We ran PBEsol on Cd4SbAsI2 (I-4, #82) and found that its hole conductivity effective mass (directional harmonic mean) is 0.581 m_e, its polycrystalline shear modulus in the Voigt-Reuss-Hill approximation is 9.36 GPa, its VRH Young's modulus is 25.47 GPa, its maximum phonon frequency at Γ (simulation cell) is 231.0 cm^-1, its excess enthalpy over a mechanical mixture of I-42d Cd2AsI and I-42d Cd2SbI is 1.637 meV/atom and its polycrystalline Poisson's ratio ν (Hill average) is 0.361.